At the r2SCAN+rVV10//rev-vdW-DF2 level, the reaction 5/2 TiAl(s) + AlI3(g) → 7/4 TiAl2(s) + 3/4 TiI4(g) (remark: this method missed its lab check, putting depositions too far uphill) shows an electronic reaction energy of -0.98 eV, a reaction free energy with each gas at 1 bar (200 °C) of -0.70 eV, a reaction free energy with each gas at 1 bar (300 °C) of -0.65 eV and a reaction free energy with each gas at 1 bar (400 °C) of -0.60 eV. At the PBEsol on r2SCAN+rVV10 geometries level, rutile TiO2 with 1 Ti replaced by Zr in a supercell of 8 formula units ((001) film, 0% biaxial strain, space group C2/m, ideal rutile axes with a ≤ b) (remark: this method missed its lab check) shows an optical permittivity along a of 6.83, an optical permittivity along b of 6.83 and an optical permittivity along c of 8.14. At the RPBE + defect scattering theory level, off-center substitutional Cu at the Zr site in ZrSi2 (Cmcm) (remark: not checked against measurements) shows a residual resistivity in the dilute limit (averaged over directions) of 37.0 μΩ cm per at.%. At the RPBE//rev-vdW-DF2 level, the reaction NH2* + O* → NH* + OH* on the Ir(111) surface shows an activation barrier from the separately adsorbed reactants of 1.09 eV. At the PBE0-D3(BJ) level, gaseous Ag(hfac)(OH2) (hfac: hexafluoroacetylacetonato) shows a shortest Ag-O distance (centre to ligand) of 2.149 Å, a longest Ag-O distance (centre to ligand) of 2.390 Å, an intrinsic atomic orbital charge on the central Ag of 0.73 e and a Bader charge on the central Ag of 0.72 e. At the harmonic transition-state theory on rev-vdW-DF2 level, the elementary step MoO(NH3)Cl* → MoO(NH2)Cl* + H* on β-Mo2N(001) (Mo/N termination) (remark: this method missed its lab check on barriers) shows a log10 of the forward rate constant in s⁻¹ (200 °C) of 2.1, a log10 of the forward rate constant in s⁻¹ (300 °C) of 3.9, a log10 of the forward rate constant in s⁻¹ (400 °C) of 5.2 and a log10 of the backward rate constant in s⁻¹ (300 °C, per site at unit coverages) of -0.9. At the DD-r2SCAN level, an O(i) center in α-Al2O3 (R-3c) (total magnetic moment 2 μB for q = +2 and 1 μB for q = +1) (remark: the same atoms are lower as another defect; the spin is unsure; such values missed their lab check) shows a relaxation energy (charge +2, from the geometry of charge +1) of 1.50 eV, a Huang Rhys factor (charge +2, from the geometry of charge +1) of 27, an effective phonon energy (charge +2, along the +2/+1 configuration coordinate) of 48 meV, a relaxation energy (charge +1, from the geometry of charge +2) of 1.92 eV, a Huang Rhys factor (charge +1, from the geometry of charge +2) of 31 and an effective phonon energy (charge +1, along the +2/+1 configuration coordinate) of 55 meV. At the RPBE + dilute-defect thermodynamics level, Hf on Si's site in HfSi2 (Cmcm) (site of multiplicity 4 and symmetry m2m, lowest such form found) (remark: not checked against measurements) shows an effective (Arrhenius) formation energy at 300 °C (stoichiometric crystal) of 3.08 eV, an effective (Arrhenius) formation energy at 300 °C (0.2 at.% excess Hf) of 1.38 eV and an effective (Arrhenius) formation energy at 300 °C (0.2 at.% excess Si) of 3.93 eV. At the optB88-vdW//r2SCAN+rVV10 level, the reaction [C4H9S]* + Ru(C6H6)(chd) → [C4H9S]Ru(C6H6)* + chd (Ru(C6H6)(chd) = (benzene)(1,3-cyclohexadiene)ruthenium) at a full inhibitor layer of butanethiol (bound by BuSH → C4H9S* + ½ H2; 5.7 per nm²), less one molecule per cell, on clean Ru(0001) (cell footprint 1.57 nm²) (remark: not checked against measurements; from a constrained structure, not a true saddle) shows a transition-state energy (relative to the separated reactants) of 3.13 eV and an activation barrier (from the adsorbed state) of 3.98 eV. According to DFT-LDA, perovskite BaTiO3 with 4 Ca for Ba in 8 formula units (one quasi-random cell, stress-free, space group Pmm2, pseudocubic axes a ≤ b ≤ c) (remark: the same calculation in r2SCAN+rVV10 missed its lab check; the perovskite cell's tilts and polarity may come from its cation order; the cell is polar, so this may be a frozen ferroelectric's response) has a soft-mode frequency along a of 86 cm-1, a soft-mode frequency along b of 41 cm-1, a soft-mode frequency along c of 168 cm-1, a soft-mode share of the ionic permittivity along a of 0.35, a soft-mode share of the ionic permittivity along b of 0.74 and a soft-mode share of the ionic permittivity along c of 0.13. At the HSE level, a Si(O) center in HfZrO4 (P2_1) (chemically ordered alloy, host site 2a with 2 Zr/1 Hf/1 O coordination, d_avg = 2.21 Å) (remark: an unsure finite-size correction; the host's gap may be too narrow) shows a transition level above valence band (+6/+2) of 3.57 eV and a transition level below conduction band (+6/+2) of 2.17 eV. At the B2GP-PLYP-D3(BJ)//ωB97X-D3(BJ) level, the gas-phase electron-impact dissociative ionization e + SiFCl2Br → SiFClBr⁺ + Cl + 2e (remark: not checked against measurements) shows a thermochemical threshold energy at 0 K of 12.66 eV. According to r2SCAN ΔSCF on r2SCAN+rVV10 geometries, a Hf atom (in C6H15HfN2; bonded to 2 N and C, and to 2 O of the surface) of the adsorbed product of the step O-Hf(NEtMe)3* → O-Hf(NEtMe)(NMeCHMe)* + HNEtMe (earlier: Hf(NEtMe)4 binds at O-H and loses NEtMe as HNEtMe) on α-cristobalite SiO2(101) with 4.9 single silanols per nm² (coverage 0.61 per nm²) (remark: not checked against measurements; the product may have lower forms; less sure for a transition metal in a compound) has a core-level Hf 4f7/2 binding-energy shift (relative to Hf bonded to 4 N in gaseous Hf(NEtMe)4) of 0.72 eV, an initial-state part of the Hf 4f7/2 shift (relative to Hf bonded to 4 N in gaseous Hf(NEtMe)4) of 1.01 eV and a final-state (screening) part of the Hf 4f7/2 shift (relative to Hf bonded to 4 N in gaseous Hf(NEtMe)4) of -0.29 eV. At the HSE06 on r2SCAN geometries level, a Zn atom (bonded to 3 O and 1 H; to 4 O without the defect; 1.90 Å from the defect) at an O vacancy holding one H (charge +1; as H on metal; the missing O was bonded to 4 Zn; nearest metals Zn at 1.8 Å, Zn at 1.9 Å, Zn at 1.9 Å, Zn at 2.7 Å and Ga at 3.8 Å) in a-Ga-Zn-O (cation ratio Ga:Zn = 1:5) (remark: such values missed their lab check; a learned potential made the glass) shows a quadrupole coupling C_Q of ⁶⁷Zn of -23.9 MHz. According to transition-state theory on rev-vdW-DF2//r2SCAN+rVV10, the reaction Hf(NEtMe)4 → HfC12H32N4(H)* (in which the surface's O-H bond parts, with what it took from the surface in brackets; Hf(NEtMe)4 = tetrakis(ethylmethylamido)hafnium) at a full inhibitor layer of acetylacetone (enol) (bound by Hacac + OH* → C5H7O2* + H2O; 3.3 per nm²) on amorphous HfO2 film surface with an areal OH density of 6.7/nm² (1.19 nm² surface unit cell, gas-phase pressure of 10 Pa) (remark: not checked against measurements; crowded by its periodic images; one patch of a glass that a learned potential made; with estimated vibrations) has a log10 of the rate constant of the reaction from the adsorbed state in s⁻¹ (250 °C) of -5.1. At the optB88-vdW//r2SCAN+rVV10 level, the reaction Mo(CO)6 → MoC6O6* (in which the surface's Si-N bond parts) on amorphous Si3N4 slab terminated by F (4.3 per nm²) and NH (4.3 per nm²) (cell footprint 1.16 nm²) (remark: r2SCAN+rVV10 missed its lab check on barriers; its edge-sharing tetrahedra may be unusually reactive; one patch of a glass that a learned potential made; the slab has a lower form) shows an activation barrier (from the adsorbed state) of 2.08 eV and a transition-state energy (relative to the separated reactants) of 1.36 eV. According to LAK on r2SCAN geometries, an O atom (bonded to 2 In, 1 Ga and 1 Zn at 1.85 to 2.38 Å) in amorphous InGaZnO4 (cooled at 3 K/ps) (defect-free, quenched sample 2) (remark: such values missed their lab check; a learned potential made the glass; the sign means little, as η is near 1) has a quadrupole coupling C_Q of ¹⁷O of -2.61 MHz. According to optB88-vdW//r2SCAN+rVV10, the reaction O-H* + HfCl4 → O-HfCl3* + HCl at a full inhibitor layer of acetic acid (bound by AcOH + OH* → C2H3O2* + H2O; 3.4 per nm²), less one molecule per cell, on OH-terminated a-WO3 (4.1 OH/nm²) as a model for tungsten native oxide (cell footprint 1.46 nm²) (remark: not checked against measurements; one patch of a glass that a learned potential made) has a transition-state energy (relative to the separated reactants) of -0.56 eV, a shift of the transition-state energy by the inhibitor (inhibited less uninhibited surface, each at its best site) of 0.22 eV and a reaction energy (from the separated reactants to the adsorbed products) of -0.60 eV. At the rev-vdW-DF2 level, the reaction Mo((CH3)3CN)2(N(CH3)2)2* → Mo(CH3C(CH2)(CH3)N)((CH3)3CN)(N(CH3)2)2* + H* on Si-terminated Mo3Si(110) (remark: this method missed its lab check) shows an activation barrier from the adsorbed reactant of 1.59 eV and an energy of the transition state relative to the gas-phase reactant of -1.52 eV. At the DD-PBE0 on HSE06 geometries level, a Ta(i) center in diamond cubic Si (Fd-3m) (charge +2, spin 3/2, about Td symmetry, nucleus: Si with 4 Si at 2.35 to 2.36 Å, 6.1 Å from the atom with the most spin, mean of 24 alike) (remark: sensitive to the k-mesh) shows a net spin on the atom (in its Voronoi cell) of 0.009 electrons. At the r2SCAN+rVV10//rev-vdW-DF2 level, an adlayer of atomic Cl on W(110) (1.14 nm² cell) shows a mean formation energy per adsorbate (12.3 per nm², against Cl2(g)) of -2.30 eV and a mean formation energy per adsorbate (14.1 per nm², against Cl2(g)) of -1.86 eV. At the HSE06 (partly with r2SCAN force constants) + T-matrix and Boltzmann transport level, a Bi-for-Al substitution in wurtzite AlN (neutral, 1e20 defects/cm³, 300 K, relaxation-time approximation) (remark: the same calculation in r2SCAN missed its lab check) shows a phonon frequency (below which 50% of the heat is carried) of 7.1 THz and a phonon mean free path (below which 50% of the heat is carried) of 44 nm. According to r2SCAN + Landauer transport, RuAl (CsCl structure) Σ3 (112)[1-10] STGB containing Ni substituted for Ru (solute concentration per unit boundary area: 4.59 nm⁻²) (remark: this method missed its lab check on pure metals' clean boundaries; the solute hardly binds there; the solute's site lies off the boundary plane; the solute changed the boundary's structure; may not be converged) has a specific resistance added to the clean boundary's of 0.494 fΩ m², a specific resistance of 1.15 fΩ m², a mean electron reflection probability of 61.1 % and a Landauer conductance per area of 0.5317 ×10¹⁵ S/m². According to HSE06 on r2SCAN geometries, an O atom (bonded to 3 Ga; 2.53 Å from the defect) at an O vacancy (charge 0; the missing O was bonded to 3 Ga; nearest metals Ga at 1.5 Å, Ga at 1.6 Å, Ga at 2.3 Å, In at 3.1 Å and Ga at 3.4 Å) in a-In-Ga-O (cation ratio In:Ga = 1:5) (remark: such values missed their lab check; a learned potential made the glass) has a quadrupole coupling C_Q of ¹⁷O of 6.31 MHz. At the r²SCAN level, a Zn atom (bonded to 3 O; 2.64 Å from the defect) at interstitial H (charge -1; as a hydroxyl; nearest metals Zn at 2.3 Å, Zn at 2.6 Å, Zn at 2.6 Å, In at 2.7 Å and Ga at 3.0 Å) in amorphous In-Ga-Zn oxide (In:Ga:Zn = 5:1:3) (remark: such values missed their lab check; a learned potential made the glass; it may ionize in a larger cell; metals trap two of the electrons, and in HSE06 such forms are almost never as stable as charge +1) shows a quadrupole coupling C_Q of ⁶⁷Zn of -13.0 MHz and a field-gradient asymmetry η of 0.85. According to harmonic transition-state theory on r2SCAN+rVV10//rev-vdW-DF2, Al(CH3CH(CH2)CH3)2F* decomposition to Al(CH3CH(CH2)CH3)F* and CH3CH(CH2)CH3* on the Al-terminated (110) surface of Al3Ta (remark: the same calculation in rev-vdW-DF2 missed its lab check on barriers) has a log10 of the forward rate constant in s⁻¹ (200 °C) of 7.2, a log10 of the forward rate constant in s⁻¹ (300 °C) of 8.4, a log10 of the forward rate constant in s⁻¹ (400 °C) of 9.2, a log10 of the backward rate constant in s⁻¹ (300 °C, per site at unit coverages) of 10.6 and a log10 of the reaction probability per collision from the gas (300 °C) of 0.0. According to r²SCAN, nitrogen substituting for oxygen in amorphous indium gallium zinc oxide (In:Ga:Zn = 2:3:1) (charge -1, as a nitride ion, with N bonded to Ga at 1.96 Å, In at 2.16 Å, Zn at 2.21 Å, In at 2.22 Å, In at 2.52 Å) (remark: a learned potential made the glass) has a highest harmonic wavenumber of the defect's atoms, with the host held of 597 cm-1 and a Bader charge of that N of -1.56 e. At the r2SCAN on r2SCAN+rVV10 geometries level, the reaction Si-C + H2 → Si-H + H-C of one molecule with one Si-C bond in non-crystalline SiCN hydrogenated to 39 at.% H (cell formula Si36N22C28H54) (for the bond with the lowest-energy transition state found) (remark: barely checked against measurements; the glass is a bond-switching model; probably about 0.2 eV too low, to judge by coupled cluster on molecules) shows an activation barrier (from the molecule's lowest state beside the bond) of 1.87 eV. According to vdW-DF2, BuPO3H2 adsorbed on bare RuO2(110) (molecular adsorption, coverage 0.85 nm⁻²) (remark: the same calculation in r2SCAN+rVV10 missed its lab check; at best metastable, as a reacted form is lower in r2SCAN+rVV10) has an adsorption energy (negative if bound) of -2.15 eV. At the ωB97M-V without VV10//ωB97X-D3(BJ) level, gaseous HfEt(NMe2)2 (name: bis(dimethylamido)(ethyl)hafnium) (remark: not checked against measurements) shows a mean static electronic polarizability of 22.8 Å³. At the r2SCAN on r2SCAN+rVV10 geometries level, a surface O atom (bonded to H and Si, and to B of the adsorbate; donating an H bond to O; level with the adsorbate-free surface's top heavy atom) beside intact adsorbed BF3 on 4H-SiC(0001) surface with one OH bonded to each topmost Si atom (adsorption density 1.02 nm⁻²) (remark: an idealized termination) shows a Bader charge of O (ground state) of -1.54 e and a Bader charge of O (with the core hole, counting its charge) of -0.93 e. According to LAK on r2SCAN geometries, an O atom (bonded to 3 In and 1 Zn; 3.44 Å from the defect) at interstitial H (charge -1; as a hydroxyl; nearest metals In at 2.5 Å, Zn at 2.6 Å, In at 2.7 Å, In at 2.7 Å and In at 3.0 Å) in amorphous 4:1:1 indium-gallium-zinc oxide (remark: such values missed their lab check; a learned potential made the glass; it may ionize in a larger cell; metals trap two of the electrons, and in HSE06 such forms are almost never as stable as charge +1) has a quadrupole coupling C_Q of ¹⁷O of 2.51 MHz.